Calculated properties

When the reaction O-H* + MoO2Cl2 → O-MoO2Cl* + HCl at a full inhibitor layer of (dimethylamino)trimethylsilane (bound by SiMe3(NMe2) + H* → SiC3H9* + C2H7N; 3.1 per nm²) on hydroxylated monoclinic HfO2(-111) slab with a terminal OH density of 2.3 nm⁻² and a bridging OH density of 2.3 nm⁻² (supercell area 1.31 nm², p_gas = 10 Pa) is calculated with transition-state theory on optB88-vdW//r2SCAN+rVV10 (remark: not checked against measurements; from a constrained structure, not a true saddle; the products lie above the transition state; with estimated vibrations), the log10[k(400 °C)/s⁻¹] for the adsorbed precursor state reacting is 1.6.